DFT results

| formula | space group | case | measured | method | remark | result |
|---|---|---|---|---|---|---|
| MnAu3 | P63/mmc | - | - | optPBE-vdW | not the ground state | density of states within about 0.2 eV of the Fermi level 0.499 states/eV per atom; spin polarisation near the Fermi level -36.41 %; largest spin moment on one atom 3.971 μB |
| MgBiO3 | R-3 | (11-20) surface, 5.6 Å film | - | MS0 | - | ionization energy 6.72 eV |
| La2Pd6P | R-3m | (0001) surface, 22.6 Å film | - | r²SCAN | - | density of states within about 0.2 eV of the Fermi level 0.469 states/eV per atom |
| Al1 Au1 Ta2(110) surface | P4/mmm | 6.0 Å thin film | - | r2SCAN+rVV10 | doubtful: it includes the strain energy of another functional's geometry | surface energy 2.53 J/m² |
| Ca2 N4 Sr1 W1 | Pmn2₁ | K-on-Sr substitution, 1/4 substitution | - | r²SCAN | - | net spin moment of the cell 1 μB; largest spin moment on one atom 0.169 μB |
| Ag2 Cl4 Zn1 | I4̄ | neutral Ag-on-Zn antisite, 35-atom host supercell | - | PBEsol | - | net spin moment of the cell 0.988 μB; largest spin moment on one atom 0.150 μB |
| ordered Pb₄CdSe₀.₅S₂.₅Te₂ | Cm | - | - | r2SCAN+rVV10 | doubtful: it includes the strain energy of another functional's geometry | energy of mixing from Pb4CdSe3Te2 and Pb4CdS3Te2 in the R-3m structure 3.005 meV/atom |
| Al1 B1 Mn1(010) surface | C2/m | 7.3 Å thin film | - | r²SCAN | - | work function 4.60 eV |
| Mo8 Pt3 W1 | P2/m | neutral Pt-on-Mo antisite (site 4 of 5), 24-atom host supercell | - | r2SCAN+SOC | - | density of states within about 0.4 eV of the Fermi level 0.762 states/eV per atom |
| Ir3 Sc2 Zn1 | P3̄m1 | - | - | PET-OMat-S (machine-learned potential) | - | shear modulus (Hill average) 54.65 GPa; Young's modulus (Hill average) 147.7 GPa; elastic constant C11 257.2 GPa; elastic constant C12 125.3 GPa; elastic constant C13 112.0 GPa; elastic constant C33 275.8 GPa |
| ordered ZnS₀.₅Te₀.₅ | Cm | Se-on-Te substitution (site 2 of 3), 1/9 substitution | undoped ZnS0.5Te0.5 (alloy): band gap = 2.36 eV | r2SCANh | - | theoretical widest gap near the Fermi level 1.388 eV; theoretical gap between filled and empty levels 1.388 eV |
| As1 Ga2 In1 N2(112̄0) surface | P3m1 | 3.6 Å thin film | - | PBEsol | - | theoretical smallest direct gap 1.937 eV |
| Nb2 Pt1 S8 Ti1 | P3m1 | neutral interstitial O, 36-atom cell, chemical potentials of the pure elements | - | MACE-MPA-0 (machine-learned potential) | doubtful: it includes the strain energy of another functional's geometry | formation energy -0.33 eV |
| aluminum diboride | P6/mmm | Pd-on-Al substitution, 1/24 substitution | - | HSE06 | doubtful | substitution energy 0.39 eV |
| B1 Co6 Hf2(111) surface | Fm3̄m | 4.3 Å thin film | - | r²SCAN | - | work function 4.62 eV |
| Ga2 Tb1(112̄0) surface | P6/mmm | 4.2 Å thin film | - | optPBE-vdW | - | work function 4.14 eV |